Computed values

PBE+D3 run on WOCl4 (I4, tetragonal) (remark: D3 may have made this false) finished: frequency of the highest optical mode at Γ with LO–TO splitting = 885 cm^-1
revPBE run on CdO (Fm-3m) (remark: the same as without the splitting, since it is a metal in revPBE) finished: frequency of the highest optical mode at Γ with LO–TO splitting = 213 cm^-1; vs experiment: zone-centre LO phonon = 527 cm⁻¹ (cubic)
PBEsol run on delafossite CuFeO2 (R-3m) (remark: the same as without the splitting, since it is a metal in PBEsol) finished: frequency of the highest optical mode at Γ with LO–TO splitting = 679 cm^-1
HSE06 run on cubic perovskite ZrBaO3 finished: frequency of the highest optical mode at Γ with LO–TO splitting = 696 cm^-1
revPBE run on cubic SrCl2 finished: frequency of the highest optical mode at Γ with LO–TO splitting = 209 cm^-1, wavenumber of the LO mode at the zone centre = 209 cm^-1; vs experiment: zone-centre LO phonon = 243 cm⁻¹ (fluorite)
PBEsol run on stannite SnZnCu2Se4 (remark: the same as without the splitting, since it is a metal in PBEsol) finished: frequency of the highest optical mode at Γ with LO–TO splitting = 223 cm^-1
B3LYP run on wittichenite Cu3BiS3 finished: frequency of the highest optical mode at Γ with LO–TO splitting = 328 cm^-1
r2SCAN, harmonic run on monoclinic Ga2S3 (Cc, monoclinic) finished: frequency of the highest optical mode at Γ with LO–TO splitting = 432 cm^-1; vs experiment: Ga2S3 (γ, F-43m): zone-centre LO phonon = 10.8 THz, or 360 cm⁻¹ (298 K, infrared reflectivity)
PBE+D3 run on AlTa4C3 MAX phase (remark: the same as without the splitting, since it is a metal in PBE+D3) finished: frequency of the highest optical mode at Γ with LO–TO splitting = 691 cm^-1
r2SCANh run on wurtzite GaN finished: frequency of the highest optical mode at Γ with LO–TO splitting = 756 cm^-1; vs experiment: zone-centre LO phonon = 730 cm⁻¹
B3LYP run on ilmenite TiMgO3 finished: frequency of the highest optical mode at Γ with LO–TO splitting = 817 cm^-1
optB86b-vdW run on honeycomb IrLi2O3 (remark: the same as without the splitting, since it is a metal in optB86b-vdW) finished: frequency of the highest optical mode at Γ with LO–TO splitting = 596 cm^-1
r2SCAN+rVV10 run on titanium aluminum carbide (Ti3AlC2) (P63/mmc, hexagonal) (remark: the same as without the splitting, since it is a metal in r²SCAN+rVV10) finished: frequency of the highest optical mode at Γ with LO–TO splitting = 677 cm^-1
revPBE+D3 run on MAX-phase V2GeC (remark: the same as without the splitting, since it is a metal in revPBE+D3) finished: frequency of the highest optical mode at Γ with LO–TO splitting = 709 cm^-1
revPBE run on YVO4 (I41/amd) finished: frequency of the highest optical mode at Γ with LO–TO splitting = 913 cm^-1
PBE+D3 run on C (Fd-3m) finished: frequency of the highest optical mode at Γ with LO–TO splitting = 1306 cm^-1; vs experiment: zone-centre LO phonon = 1333 cm⁻¹ (diamond, 300 K)
r2SCAN+D3 run on vacancy-ordered double perovskite SnCs2I6 finished: frequency of the highest optical mode at Γ with LO–TO splitting = 176 cm^-1
r2SCANh run on NaCl-type KBr finished: frequency of the highest optical mode at Γ with LO–TO splitting = 163 cm^-1, wavenumber of the LO mode at the zone centre = 163 cm^-1; vs experiment: zone-centre LO phonon = 165 cm⁻¹ (infrared reflectivity oscillator fit)
r2SCAN+rVV10 run on hcp Zn (P63/mmc) (remark: the same as without the splitting, since it has no polar mode) finished: frequency of the highest optical mode at Γ with LO–TO splitting = 163 cm^-1
optB86b-vdW run on monoclinic MnBiO3 (C2/c, monoclinic) (remark: the same as without the splitting, since it is a metal in optB86b-vdW) finished: frequency of the highest optical mode at Γ with LO–TO splitting = 523 cm^-1
LDA run on 2H-WSe2 (P63/mmc, hexagonal) finished: frequency of the highest optical mode at Γ with LO–TO splitting = 310 cm^-1
BLYP run on rock-salt CaS (Fm-3m) finished: frequency of the highest optical mode at Γ with LO–TO splitting = 328 cm^-1, wavenumber of the LO mode at the zone centre = 328 cm^-1; vs experiment: zone-centre LO phonon = 342 cm⁻¹
revPBE+D3 run on potassium niobium oxide (KNb3O8) (Cmcm, orthorhombic) finished: frequency of the highest optical mode at Γ with LO–TO splitting = 980 cm^-1
PBEsol, harmonic, on the crystal relaxed again in that run on brucite Mg(OH)2 (P-3m1) finished: frequency of the highest optical mode at Γ with LO–TO splitting = 3701 cm^-1